Calculated properties

Task: estimate the HSE result for In2Se (P21/m).
Answer: calculated band gap 0.00 eV